First-principles data

When AgBi2S3Br [P21/m, #11] is calculated with PBEsol, the volume is 23.3 Å³ per atom.
When TaNb3As2P2 [Pmm2, #25] (biaxially strained by -1.2% in the (001) plane) is calculated with r²SCAN, the volume is 16.5 Å³ per atom.
We ran PBEsol on the copper cobalt nitride Cu2Co2N [P4/mmm, #123] and found that its theoretical band gap is 0.00 eV.
When ZnGaPS [R3m, #160] (biaxially strained by -0.5% in the (0001) plane) is calculated with WC, the volume is 19.8 Å³ per atom.